Formula & System & Theory & Remark & Result \\
\hline
single Ru adatom on 4H-SiC(0001), with one H on each top Si atom & including any reaction with the surface & PBEsol & the same calculation in r2SCAN+rVV10 missed its lab check; it reacts with the surface, and a lower structure may well be missing & binding energy against the free atom (positive if bound) 4.18 eV \\
amorphous SiO$_2$ with 4.1×10¹⁴ OH/cm² & HfCl4 adsorbed on a full inhibitor layer of bis(dimethylamino)dimethylsilane (bound by SiMe2(NMe2)2 + H* → SiC4H12N* + C2H7N; 2.1 per nm²), 1.45 nm² cell, gas at 10 Pa & transition-state theory on optB88-vdW//r2SCAN+rVV10 & not checked against measurements; one patch of a glass that a learned potential made; the slab has a lower form; with estimated vibrations & log10 of the equilibrium fractional coverage by the intact molecule, ignoring reactions (250 °C) -4.2 \\
cleavage of adsorbed AlH(hfac) into surface-bound AlH and hexafluoroacetylacetonate fragments on Ir(111) & hfac: hexafluoroacetylacetonate & harmonic transition-state theory on optB88-vdW//rev-vdW-DF2 & the same calculation in rev-vdW-DF2 missed its lab check on barriers; a bond is so stretched that an adsorbate may be little more than its pieces & log10 of the forward rate constant in s⁻¹ (200 °C) -4.2; log10 of the forward rate constant in s⁻¹ (300 °C) -1.2; log10 of the forward rate constant in s⁻¹ (400 °C) 0.9 \\
amorphous multicomponent oxide with In, Ga and Zn cations in a mole ratio of 2:2:1 & O atom (of a hydroxyl; neighbours Zn at 2.02 Å (which has 4 O), Ga at 2.03 Å (5 O), In at 2.30 Å (6 O); H at 0.971 Å; 0.97 Å from the defect) at interstitial H (charge +1; as a hydroxyl; nearest metals Ga at 2.4 Å, In at 2.5 Å, Ga at 2.5 Å, Zn at 2.6 Å and Ga at 2.9 Å) & r2SCAN ΔSCF & a learned potential made the glass; without the cell's charged background, about 0.2 eV higher per unit of positive charge & core-level O 1s binding-energy shift (relative to its element's mean in the defect-free film) 1.84 eV \\